O_i in a-In-Zn-O (In:Zn = 1:1), at a site where it rests at charge 0 as a peroxide ion, with O bonded to Zn at 1.98 Å, Zn at 2.10 Å, In at 2.62 Å, and O bonded to Zn at 2.03 Å, In at 2.11 Å
functional: HISS
remark: a learned potential made the glass; not checked against measurements, and a related check on crystals missed; a single hole may be bound too weakly; one site in one model
effective two-electron correlation energy (U_eff): -1.62 eV

O_i defect in amorphous In-Ga-Zn oxide, cation ratio In:Ga:Zn = 4:1:1, at a site where it rests at charge 0 as a peroxide ion, with O bonded to In at 2.32 Å, In at 2.35 Å, Zn at 2.49 Å, and O bonded to In at 2.24 Å, In at 2.27 Å, In at 2.62 Å
functional: HISS
remark: a learned potential made the glass; not checked against measurements, and a related check on crystals missed; a single hole may be bound too weakly; one site in one model; includes a lasting rearrangement of the glass
effective two-electron correlation energy (U_eff): -1.14 eV

O_i in a-In-Ga-O (In:Ga = 1:2), site relaxing to a peroxide at q = 0, first O: d(O–Ga) = 1.97, 1.99 Å, second O: d(O–Ga) = 2.13 Å, d(O–In) = 2.23 Å
functional: DD-PBE0
remark: a learned potential made the glass; not checked against measurements, and a related check on crystals missed; a single hole may be bound too weakly; one site in one model
effective two-electron correlation energy (U_eff): -1.07 eV

one N atom replacing one O atom in a-Ga$_{2}$O$_{3}$, O site, d(Ga–O) = 1.90, 1.90, 1.98 Å in the defect-free cell
functional: DFT-HSE06
remark: a learned potential made the glass; not checked against measurements, and a related check on crystals missed; a single hole may be bound too weakly; one site in one model
effective two-electron correlation energy (U_eff): 0.62 eV

N_O in amorphous Ga-Zn oxide (Ga:Zn = 1:1), oxygen position formerly bound to one gallium (1.91 Å) and three zinc atoms (1.98, 2.00, 2.02 Å)
functional: HISS
remark: a learned potential made the glass; not checked against measurements, and a related check on crystals missed; a single hole may be bound too weakly; one site in one model
effective two-electron correlation energy (U_eff): -0.34 eV

N on O's site in amorphous In-Ga-Zn oxide (In:Ga:Zn = 2:3:1), at an O site originally bonded to Ga at 1.86 Å, Ga at 2.06 Å, In at 2.20 Å, In at 2.23 Å
functional: DFT-HSE06
remark: a learned potential made the glass; not checked against measurements, and a related check on crystals missed; a single hole may be bound too weakly; one site in one model
effective two-electron correlation energy (U_eff): -0.61 eV

H interstitial near the SiO$_{2}$–Si(111) interface, 5.3 Å from interface 2 in a-SiO$_{2}$, bonded to 1 O for q = +1 and to 1 Si for q = -1
functional: HISS
remark: one site in one model; the same calculation in HSE06 missed its lab check
effective correlation energy U (negative for negative-U behavior), charge state 0: -0.48 eV

O_i defect in amorphous In-Ga-Zn oxide, cation ratio In:Ga:Zn = 1:3:6, at a site where it rests at charge 0 as a peroxide ion, with O bonded to Ga at 1.92 Å, Zn at 2.02 Å, and O bonded to Zn at 2.05 Å, Zn at 2.06 Å, In at 2.65 Å
functional: DFT-r2SCAN
remark: a learned potential made the glass; not checked against measurements, and a related check on crystals missed; a single hole may be bound too weakly; one site in one model
effective two-electron correlation energy (U_eff): 0.08 eV

missing oxygen atom near the interface of o-Hf$_{0.5}$Zr$_{0.5}$O$_{2}$(100) on a-SiO$_{2}$, 0.3 Å into the orthorhombic Hf0.5Zr0.5O2 from interface 2, at a site bonded to 1 Hf + 1 Si + 1 Zr
functional: TASK
remark: one site in one model; the same calculation in HSE06 missed its lab check
effective correlation energy U (negative for negative-U behavior), charge state -1: 0.11 eV

hydrogen at an interstitial site near the interface of nitrided SiO$_{2}$ with the polar basal faces of 4H-SiC, 1.5 Å into the amorphous SiO2 from interface 1, the Si face, (0001), of 4H-SiC against nitrided SiO2, bonded to 1 C at charge +2, bonded to 1 C at charge -1
functional: DFT-r2SCAN
remark: one site in one model; includes a wider rearrangement of the stack; not converged with the cell's size; the same calculation in HSE06 missed its lab check
effective correlation energy U (negative for negative-U behavior), charge state +1: 1.83 eV
effective correlation energy U (negative for negative-U behavior), charge state 0: 1.30 eV

intact O$_{2}$ molecule in the interstitial space of amorphous In–Ga–Zn oxide (In/Ga/Zn = 4/2/3), next to a void, where at charge 0 it settles as molecular O$_{2}$ in the triplet state, both O atoms lacking bonds to metal cations
functional: DFT-HSE06
remark: a learned potential made the glass; not checked against measurements, and a related check on crystals missed; one site in one model
effective two-electron correlation energy (U_eff): 0.55 eV

an interstitial O2 molecule in amorphous In-Ga-Zn oxide (In:Ga:Zn = 10:1:1), at a site beside a void where it rests at charge 0 as a triplet O2 molecule, with O bonded to Zn at 2.49 Å, and O bonded to no metal
functional: DFT-r2SCAN
remark: a learned potential made the glass; not checked against measurements, and a related check on crystals missed; one site in one model; includes a lasting rearrangement of the glass
effective two-electron correlation energy (U_eff): -0.47 eV

intact O$_{2}$ molecule in the interstitial space of amorphous In–Ga–Zn oxide (In/Ga/Zn = 1/1/2), mean over sites next to voids
functional: DFT-HSE06
remark: a learned potential made the glass; not checked against measurements, and a related check on crystals missed
effective two-electron correlation energy (U_eff): 0.06 eV

an interstitial O2 molecule in amorphous InGaZnO4 of low density (4.75 g/cm³), at a site beside a void where it rests at charge 0 as a triplet O2 molecule, with O bonded to no metal, and O bonded to no metal
functional: DFT-HSE06
remark: a learned potential made the glass; not checked against measurements, and a related check on crystals missed; one site in one model
effective two-electron correlation energy (U_eff): 0.71 eV

O_i defect in amorphous In-Ga-Zn oxide, cation ratio In:Ga:Zn = 3:2:1, at a site where it rests at charge 0 as a peroxide ion, with O bonded to In at 2.11 Å, In at 2.34 Å, In at 2.56 Å, and O bonded to In at 2.17 Å, In at 2.26 Å, In at 2.31 Å
functional: DFT-r2SCAN
remark: a learned potential made the glass; not checked against measurements, and a related check on crystals missed; a single hole may be bound too weakly; one site in one model; includes a lasting rearrangement of the glass
effective two-electron correlation energy (U_eff): -0.26 eV

near-interfacial nitrogen vacancy in the SiO$_{2}$/GaN(1$\bar{1}$00) system, 6.2-Å depth into GaN relative to interface 2, bonded to 4 Ga atoms
functional: DFT-HSE06
remark: one site in one model; this method missed its lab check
effective correlation energy U (negative for negative-U behavior), charge state +2: -0.05 eV
effective correlation energy U (negative for negative-U behavior), charge state +1: 2.67 eV
effective correlation energy U (negative for negative-U behavior), charge state 0: 0.13 eV

peroxo species hosting self-trapped holes (charge state +2) in amorphous In-Ga-Zn-O (cation composition 2:1:2), on atoms within a few Å of an O site at the top of the valence band, originally bonded to Zn at 1.91 Å, Zn at 1.95 Å, In at 2.04 Å, Zn at 2.22 Å
functional: DFT-HSE06
remark: a learned potential made the glass; not checked against measurements, and a related check on crystals missed; a single hole may be bound too weakly; one site in one model
effective two-electron correlation energy (U_eff): -0.38 eV

O_i in a-In-Zn-O (In:Zn = 2:1), at a site where it rests at charge 0 as a peroxide ion, with O bonded to In at 2.26 Å, In at 2.31 Å, In at 2.34 Å, and O bonded to In at 2.22 Å, In at 2.33 Å, Zn at 2.47 Å
functional: DD-PBE0
remark: a learned potential made the glass; not checked against measurements, and a related check on crystals missed; a single hole may be bound too weakly; one site in one model
effective two-electron correlation energy (U_eff): -0.82 eV

peroxo species hosting self-trapped holes (charge state +2) in amorphous In-Ga-Zn-O (cation composition 2:1:1), within a few angstroms of a valence-band-edge oxygen atom, originally with zinc neighbors at 1.92, 1.98 and 2.09 Å and one indium at 2.13 Å
functional: DFT-HSE06
remark: a learned potential made the glass; not checked against measurements, and a related check on crystals missed; a single hole may be bound too weakly; one site in one model
effective two-electron correlation energy (U_eff): -0.66 eV

oxygen vacancy (V_O) close to the interface between amorphous HfO$_{2}$ and amorphous In$_{3}$GaZn$_{2}$O$_{8}$, site with 1 Ga, 2 In and 1 Zn neighbors in amorphous In$_{3}$GaZn$_{2}$O$_{8}$, 1.7 Å away from interface 1
functional: DFT-HSE06
remark: one site in one model; a nearby site is lower; a lower state of another sort isn't counted; a lower structure may be missing; this method missed its lab check
effective correlation energy U (negative for negative-U behavior), charge state +1: -0.82 eV

O vacancy near the interface of monoclinic HfO$_{2}$(001) on amorphous SiO$_{2}$, 3.4 Å deep in the a-SiO$_{2}$ layer measured from interface 1, bonded to 2 Si
functional: DFT-HSE06
remark: one site in one model; this method missed its lab check
effective correlation energy U (negative for negative-U behavior), charge state +1: -0.66 eV
effective correlation energy U (negative for negative-U behavior), charge state 0: 3.96 eV
effective correlation energy U (negative for negative-U behavior), charge state -1: -0.17 eV

an N vacancy near the interface of Si3N4 on the polar faces of GaN, 5.1 Å into the amorphous Si3N4 from interface 1, the Ga face, (0001), of GaN against Si3N4, at a site bonded to 3 Si
functional: DFT-HSE06
remark: one site in one model; includes a wider rearrangement of the stack; this method missed its lab check
effective correlation energy U (negative for negative-U behavior), charge state 0: 0.40 eV

N on O's site in amorphous In-Ga oxide (In:Ga = 1:1), at an O site originally bonded to Ga at 1.84 Å, Ga at 1.84 Å, In at 2.18 Å
functional: DD-PBE0
remark: a learned potential made the glass; not checked against measurements, and a related check on crystals missed; a single hole may be bound too weakly; one site in one model; includes a lasting rearrangement of the glass
effective two-electron correlation energy (U_eff): 0.02 eV

near-interfacial oxygen vacancy in the Si$_{4}$O$_{5}$N$_{2}$/Si(001) system, 4.3 Å deep in the a-Si$_{4}$O$_{5}$N$_{2}$ layer measured from interface 1, bonded to 2 Si
functional: DFT-HSE06
remark: one site in one model; this method missed its lab check
effective correlation energy U (negative for negative-U behavior), charge state +1: -2.10 eV